optB88-vdW run on Ca2Rh3CuSb4 (C222) finished: D(E) averaged from about 0.4 eV below to about 0.4 eV above EF = 0.553 states/eV per atom
HSEsol run on indium(III) arsenate (I4_1/amd) finished: computed minimum direct band gap = 3.700 eV